Calculated properties

Task: estimate the DFT-HSE06 result for Ti$_{12}$Al$_{2}$SnPb (P3m1).
Answer: electronic density of states near the Fermi level (within about 0.4 eV) 0.609 states/eV per atom and alloy formation enthalpy from the P$\bar{3}$m1 parent compounds Ti$_{6}$AlSn and Ti$_{6}$AlPb 0.899 meV per atom

Q: What does vdW-DF2 give for Ni$_{2}$PTe$_{2}$ (P6$_{3}$/mmc)?
A: The electronic density of states near the Fermi level (within about 0.4 eV) is 0.563 states/eV per atom.

Q: What does DFT-PBEsol give for a neutral vacancy on the Ba sublattice in Ba$_{2}$CaRuO$_{6}$ (I4/m) (vs. pure elements, 30 atoms/cell) (remark: not the ground state)?
A: The formation energy E$_{f}$ is 7.1 eV.

Task: estimate the DFT-PBEsol result for the (110) CaMgAuIn surface (Cmc2$_{1}$) (8.2 Å thick layer).
Answer: electron work function 4.0 eV

Task: estimate the DFT-HSE06 result for Li$_{3}$Hg$_{2}$In$_{3}$Se$_{8}$ (P$\bar{4}$).
Answer: atomic volume 27 A^3/atom

Q: What does DFT-PBEsol give for the (100) Pt$_{2}$PdB surface (Cmcm) (8.4 Å thick layer) (remark: doubtful: the cell, or its vacuum, may be too small for this result)?
A: The specific surface energy is 2.0 J m-2.

Q: What does vdW-DF give for an As dopant on a S site (next to 3 Cd and 3 Pb) in Pb$_{3}$CdS$_{2}$Se$_{2}$ (R3m) (1 of 8 replaced) (remark: doubtful: the moment doesn't fit the electron count, so bands are partly filled on this k-mesh)?
A: The net magnetic moment of the simulation cell (spin only) is 0.851 μB and the largest on-site spin moment is 0.232 μB.

Task: estimate the HISS result for a 2D slab of Ge$_{8}$S$_{3}$Se$_{3}$Te$_{2}$ (Cm) (layer number N = 1) (remark: doubtful).
Answer: VBM depth below vacuum 5.1 eV

Q: What does r²SCAN+rVV10 give for La$_{2}$YNi$_{2}$B$_{2}$N$_{3}$ (I4/mmm)?
A: The formation energy is -1.2 eV/atom.

Task: estimate the r²SCAN+SOC result for a Zr dopant on a Nb site in TaNb$_{2}$W$_{4}$Mo (Pmmm) (1 of 8 replaced) (remark: doubtful: it includes the strain energy of another functional's geometry).
Answer: ΔE$_{sub}$ 0.8 eV

Q: What does DFT-HSE06 give for La$_{5}$PbSiO$_{12}$ (C2)?
A: The theoretical bandgap energy is 0.0 eV.

Task: estimate the PBEsol+DMFT result for a Mg dopant on a Co site in L21 FeCo$_{2}$Ge (doped with 12.5% magnesium).
Answer: highest long-lived on-site d-electron moment in the paramagnetic (PM) phase 2.436 μB and largest instantaneous d-shell magnetic moment 2.646 μB